At the PET-MAD scaled to r²SCAN, in a cluster expansion on structures that the potential relaxed and DFT didn't level, Ti$_{2}$B$_{2}$C (R$\bar{3}$m, #166) (pair: B C) shows a share of antisites at 1000 K by a learned potential's cluster expansion, scaled to DFT of 0.0 % and an ordering energy by a learned potential's cluster expansion, scaled to DFT of 355 meV per atom.